* the gas-phase oxidative addition RhCl3 + N2H4 → Rh(NH2)2Cl3: ωB97M-V//ωB97X-D3(BJ) (remark: spin-contaminated) κ_Eck at 100 °C for the highest-lying TS 1.1, κ_Eck at 200 °C for the highest-lying TS 1.1, κ_Eck at 300 °C for the highest-lying TS 1.1, κ_Eck at 400 °C for the highest-lying TS 1
* gas-phase insertion reaction of SiF₂ with MoOCl₃ giving MoO(SiClF₂)Cl₂: ωB97M-V//ωB97X-D3(BJ) κ_Eck at 100 °C for the highest-lying TS 1, κ_Eck at 200 °C for the highest-lying TS 1, κ_Eck at 300 °C for the highest-lying TS 1, κ_Eck at 400 °C for the highest-lying TS 1
* gas-phase formation of Hf(OH)₄ and HCl from Hf(OH)₃Cl and H₂O by protonolysis: ωB97M-V//ωB97X-D3(BJ) κ_Eck at 100 °C for the highest-lying TS 1, κ_Eck at 200 °C for the highest-lying TS 1, κ_Eck at 300 °C for the highest-lying TS 1, κ_Eck at 400 °C for the highest-lying TS 1
* gas-phase reaction CpTa(CO)4 + HBr → TaBr(CO)₄ + C5H6: ωB97M-V//ωB97X-D3(BJ) κ_Eck at 100 °C for the highest-lying TS 1, κ_Eck at 200 °C for the highest-lying TS 1, κ_Eck at 300 °C for the highest-lying TS 1, κ_Eck at 400 °C for the highest-lying TS 1
* gas-phase insertion reaction of SiF₂ with RuOF₄ giving RuO(SiF₃)F₃: ωB97M-V//ωB97X-D3(BJ) (ωB97X-V for some structures) κ_Eck at 100 °C for the highest-lying TS 1, κ_Eck at 200 °C for the highest-lying TS 1, κ_Eck at 300 °C for the highest-lying TS 1, κ_Eck at 400 °C for the highest-lying TS 1
* gas-phase formation of RuO(NH₂)₂F₂ and HF from RuO(NH₂)F₃ and NH₃ by protonolysis: ωB97M-V//ωB97X-D3(BJ) κ_Eck at 100 °C for the highest-lying TS 1, κ_Eck at 200 °C for the highest-lying TS 1, κ_Eck at 300 °C for the highest-lying TS 1, κ_Eck at 400 °C for the highest-lying TS 1
* metathesis reaction SiF₄ + AlI₃ → SiF₃I + AlFI₂ in the gas phase: ωB97M-V//ωB97X-D3(BJ) κ_Eck at 100 °C for the highest-lying TS 1, κ_Eck at 200 °C for the highest-lying TS 1, κ_Eck at 300 °C for the highest-lying TS 1, κ_Eck at 400 °C for the highest-lying TS 1
* the gas-phase protolysis Ta(CH3)3Cl2 + HBr → Ta(CH3)3BrCl + HCl: ωB97M-V//ωB97X-D3(BJ) κ_Eck at 100 °C for the highest-lying TS 1, κ_Eck at 200 °C for the highest-lying TS 1, κ_Eck at 300 °C for the highest-lying TS 1, κ_Eck at 400 °C for the highest-lying TS 1
* gas-phase abstraction SiH(N(CH3)2)3 + CH3 → Si(N(CH3)2)3 + CH4: ωB97M-V//ωB97X-D3(BJ) κ_Eck at 100 °C for the highest-lying TS 2.7, κ_Eck at 200 °C for the highest-lying TS 1.8, κ_Eck at 300 °C for the highest-lying TS 1.5, κ_Eck at 400 °C for the highest-lying TS 1.3
* the gas-phase oxidative addition CoCl2 + CH3OH → CoH(CH3O)Cl2: ωB97M-V//ωB97X-D3(BJ) Eckart tunneling factor at the highest transition state (100 °C, doublet path) 1.8, Eckart tunneling factor at the highest transition state (200 °C, doublet path) 1.4, Eckart tunneling factor at the highest transition state (300 °C, doublet path) 1.3, Eckart tunneling factor at the highest transition state (400 °C, doublet path) 1.2
* the gas-phase protolysis RhF6 + CH3OH → Rh(CH3O)F5 + HF: ωB97M-V//ωB97X-D3(BJ) (remark: a structure keeps a stray imaginary mode) Eckart tunnelling factor for the highest TS, 100 °C, quartet pathway 1, Eckart tunnelling factor for the highest TS, 200 °C, quartet pathway 1, Eckart tunnelling factor for the highest TS, 300 °C, quartet pathway 1, Eckart tunnelling factor for the highest TS, 400 °C, quartet pathway 1
* the gas-phase protolysis RuF5 + H2O2 → Ru(OOH)F4 + HF: ωB97M-V//ωB97X-D3(BJ) (ωB97X-V for some structures) κ_Eck at 100 °C for the highest-lying TS 1, κ_Eck at 200 °C for the highest-lying TS 1, κ_Eck at 300 °C for the highest-lying TS 1, κ_Eck at 400 °C for the highest-lying TS 1
* gas-phase formation of Ta(CH₃)₃(NH₂)₂ and HCl from Ta(CH₃)₃(NH₂)Cl and NH₃ by protonolysis: ωB97M-V//ωB97X-D3(BJ) κ_Eck at 100 °C for the highest-lying TS 1, κ_Eck at 200 °C for the highest-lying TS 1, κ_Eck at 300 °C for the highest-lying TS 1, κ_Eck at 400 °C for the highest-lying TS 1
* gas-phase ligand exchange Nb((CH3)3CN)(N(CH3)2)3 + SiH2I2 → Nb((CH3)3CN)(N(CH3)2)2I + SiH2IN(CH3)2: ωB97M-V//ωB97X-D3(BJ) κ_Eck at 100 °C for the highest-lying TS 1, κ_Eck at 200 °C for the highest-lying TS 1, κ_Eck at 300 °C for the highest-lying TS 1, κ_Eck at 400 °C for the highest-lying TS 1
* metathesis reaction WO₂Cl₂ + SiH₂I₂ → WO₂ClI + SiH₂ClI in the gas phase: ωB97M-V//ωB97X-D3(BJ) κ_Eck at 100 °C for the highest-lying TS 1, κ_Eck at 200 °C for the highest-lying TS 1, κ_Eck at 300 °C for the highest-lying TS 1, κ_Eck at 400 °C for the highest-lying TS 1
* the gas-phase ligand exchange WH2Cp2 + AlI3 → WHCp2I + AlHI2: ωB97M-V//ωB97X-D3(BJ) κ_Eck at 100 °C for the highest-lying TS 1, κ_Eck at 200 °C for the highest-lying TS 1, κ_Eck at 300 °C for the highest-lying TS 1, κ_Eck at 400 °C for the highest-lying TS 1